SiI3OH adsorbed on Si-terminated hexagonal MoSi2(10-11)
functional: optB88-vdW//rev-vdW-DF2
remark: the same calculation in rev-vdW-DF2 missed its lab check on binding energies
harmonic free energy of adsorption at 10 Pa and 200 °C: 0.50 eV
harmonic free energy of adsorption at 10 Pa and 300 °C: 0.78 eV
harmonic free energy of adsorption at 10 Pa and 400 °C: 1.07 eV

NO/TiSi2(021) adsorption system (C49 phase, Si outermost layer, axes ordered a < c < b)
functional: optB88-vdW//rev-vdW-DF2
remark: the same calculation in rev-vdW-DF2 missed its lab check on binding energies; the surface itself rearranges
harmonic free energy of adsorption at 10 Pa and 200 °C: -1.54 eV
harmonic free energy of adsorption at 10 Pa and 300 °C: -1.28 eV
harmonic free energy of adsorption at 10 Pa and 400 °C: -1.03 eV

AlH2(CH3)(ads) on Al3Ti(110) with Al termination
functional: RPBE//rev-vdW-DF2
remark: the same calculation in rev-vdW-DF2 missed its lab check on binding energies
harmonic free energy of adsorption at 10 Pa and 200 °C: -0.15 eV
harmonic free energy of adsorption at 10 Pa and 300 °C: 0.11 eV
harmonic free energy of adsorption at 10 Pa and 400 °C: 0.38 eV

cyclo[CH2CH2CH2CHCH]* on Si-terminated TaSi2(10-12)
functional: optB88-vdW//rev-vdW-DF2
remark: the same calculation in rev-vdW-DF2 missed its lab check on binding energies
harmonic free energy of adsorption at 10 Pa and 200 °C: 0.35 eV
harmonic free energy of adsorption at 10 Pa and 300 °C: 0.63 eV
harmonic free energy of adsorption at 10 Pa and 400 °C: 0.90 eV

cyclo[C(CHCH3)CHCHCHCH]* on Al-terminated RuAl(100)
functional: RPBE//rev-vdW-DF2
remark: the same calculation in rev-vdW-DF2 missed its lab check on binding energies
harmonic free energy of adsorption at 10 Pa and 200 °C: 0.00 eV
harmonic free energy of adsorption at 10 Pa and 300 °C: 0.29 eV
harmonic free energy of adsorption at 10 Pa and 400 °C: 0.58 eV

SiCl3N(C(CH3)(NCH3))(CH3) adsorbed on a nickel/silicon-terminated NiSi(111) slab
functional: r²SCAN+rVV10//rev-vdW-DF2
remark: the same calculation in rev-vdW-DF2 missed its lab check on binding energies; a lower, chelated state may have been missed
harmonic free energy of adsorption at 10 Pa and 200 °C: 0.13 eV
harmonic free energy of adsorption at 10 Pa and 300 °C: 0.47 eV
harmonic free energy of adsorption at 10 Pa and 400 °C: 0.80 eV

CH4 adsorbed on Mo(111)
functional: optB88-vdW//rev-vdW-DF2
remark: the same calculation in rev-vdW-DF2 missed its lab check on binding energies
harmonic free energy of adsorption at 10 Pa and 200 °C: 0.64 eV
harmonic free energy of adsorption at 10 Pa and 300 °C: 0.80 eV
harmonic free energy of adsorption at 10 Pa and 400 °C: 0.96 eV

molecularly adsorbed H(acac) on Ru(10-11), Hacac: acetylacetone (enol)
functional: r²SCAN+rVV10//rev-vdW-DF2
remark: the same calculation in rev-vdW-DF2 missed its lab check on binding energies
harmonic free energy of adsorption at 10 Pa and 200 °C: -1.05 eV
harmonic free energy of adsorption at 10 Pa and 300 °C: -0.73 eV
harmonic free energy of adsorption at 10 Pa and 400 °C: -0.42 eV